When O vacancy near the amorphous La$_2$O$_3$/amorphous HfO$_2$ interface (1.2 Å into the amorphous La2O3 from interface 1, at a site bonded to 1 Hf + 3 La, Fermi level at the VBM of amorphous La2O3, against O2 molecules) is calculated with hybrid DFT (HSE06) (remark: one site in one model; includes a wider rearrangement of the stack; not converged with the cell's size; a lower structure may be missing; not checked against measurements), the formation energy, charge state +2 is -0.45 eV.
When the aluminum-vacancy pair ($\mathrm{Al_{Si}}$–$\mathrm{V_{O}}$) in α-quartz silicon dioxide (net spin 0 μB at charge +1 and 1 μB at charge 0, in a metastable form at charge 0) is calculated with DFT (r2SCAN) (remark: one charge is never the lowest (negative U); such values missed their lab check), the lattice relaxation energy in charge state +1, starting from the relaxed structure of charge state 0 is 1.73 eV.
We ran ωB97M-V//r2SCAN+rVV10 on InMe3 adsorbed on Si(111), with one OH on each top Si atom (coverage 0.87 per nm², intact) (remark: not checked against measurements; an idealized termination; at best metastable, as a reacted form is lower in r2SCAN+rVV10) and found that its adsorption energy (negative if bound) is -0.81 eV.
When Re on Hf's site in monoclinic HfO2 [P21/c] (charge +2, spin 1/2, about C1 symmetry, nucleus: Hf with 7 O at 2.02 to 2.26 Å, 3.33 Å from the atom with the most spin) is calculated with r2SCAN on HSE06 geometries, the Voronoi atomic spin population ρ is 0.001 electrons.
When the reaction Li* + N2H4(g) → Li(N2H4)* at a top Li atom (originally bonded to 5 F) on LiF(100) (1.18 nm² cell) is calculated with rev-vdW-DF2//r2SCAN+rVV10 (remark: not checked against measurements), the reaction energy of the ligand uptake step is -0.45 eV.
We ran r2SCAN ΔSCF on r2SCAN+rVV10 geometries on an F atom (bonded to Ga of the surface; accepting an H bond from O) of reacted HF (split into F (on Ga) and H2O (with OH from the slab, with no bond to the surface)) on hydroxylated β-Ga2O3(010), with 5.8 terminal OH and 5.8 bridging OH per nm² (coverage 0.73 per nm²) (remark: not checked against measurements; other products may be lower) and found that its F 1s XPS chemical shift referenced to the F atom bonded to H in the free HF molecule is -4.92 eV, its initial-state contribution to the F 1s core-level shift relative to F bonded to H in gas-phase HF is -1.50 eV and its screening contribution to the F 1s binding energy shift with respect to F bound to H in gaseous HF is -3.42 eV.
When MoF$_5$ adsorbed on Si-terminated Mo$_3$Si(110) precovered with 17.7 Mo per nm² (1.35 nm² cell) is calculated with rev-vdW-DF2 (remark: an adsorbed state may be short-lived; it may split as it lands), the total net Bader charge summed over the adsorbate atoms is -1.82 e, the work-function difference between the surface with and without the adsorbate is 0.95 eV and the highest harmonic wavenumber of the adsorbate is 596 1/cm.
When the reaction Al(iPr-amd)Cl* → Al(iPr-amd)* + Cl* on Al-terminated NiAl(100) (iPr-amd: N,N'-diisopropylacetamidinate) is calculated with harmonic transition-state theory on r2SCAN+rVV10//rev-vdW-DF2 (remark: the same calculation in rev-vdW-DF2 missed its lab check on barriers), the log₁₀ of the forward rate constant k$_f$ (s⁻¹) at 200 °C is 3.9, the log₁₀ of the forward rate constant k$_f$ (s⁻¹) at 300 °C is 5.4, the log₁₀ of the forward rate constant k$_f$ (s⁻¹) at 400 °C is 6.5 and the log10(k$_{rev}$/s⁻¹) at 300 °C, per site at unit coverages is 5.7.
We ran DFT (r2SCAN) on diffusion of the pair of substitutional S and a vacancy on Si sites along the (101) twin boundary in MnP-type NiSi (remark: not checked against measurements) and found that its migration energy barrier in the [010] direction is 1.18 eV, its migration energy barrier in the [$\bar{1}$01] direction is 1.42 eV, its migration barrier along the easiest direction, referenced to bulk is -0.29 eV and its migration barrier in the easiest direction minus the bulk's, plus the segregation energy is -0.47 eV.
We ran LAK on r2SCAN geometries on an O atom (bonded to 1 Ga and 3 Zn; 3.39 Å from the defect) at interstitial H (charge -1; as a hydroxyl; nearest metals Zn at 2.2 Å, Zn at 2.3 Å, Zn at 2.3 Å, Zn at 2.4 Å and Zn at 2.5 Å) in amorphous Ga-Zn mixed oxide with a molar Ga-to-Zn ratio of 1:5 (remark: such values missed their lab check; a learned potential made the glass; it may ionize in a larger cell; metals trap two of the electrons, and in HSE06 such forms are almost never as stable as charge +1) and found that its NQCC C_Q for ¹⁷O is 1.42 MHz.
We ran DFT (LDA) on AlGaSe$_3$ monolayer, α-In$_2$Se$_3$ structure, selenium-aluminum-selenium-gallium-selenium from the bottom (the polar form is the one with its fourfold metal below, in a form with sixfold metals and the middle anion centred (AbCaB), on the polar form's lattice) (remark: not checked against measurements) and found that its total energy referenced to the polar state is 40.86 meV per 5-atom cell.
We ran HSE06 on r2SCAN geometries on V_C at the C core of the 30° Shockley partial dislocation in silicon carbide [F$\bar{4}$3m, No. 216] (Burgers vector 1/6⟨112⟩, line along ⟨110⟩, glide plane (111), core structure: glide set, with its core atoms paired along the line, one defect per 12.3 Å of line) (remark: the same calculation in r2SCAN missed its lab check in Si) and found that its binding energy to the dislocation (positive = attractive) at a Fermi level 0.53 eV above the VBM is 1.79 eV and its binding energy to the dislocation (positive = attractive) at a Fermi level 2.23 eV above the VBM is 3.56 eV.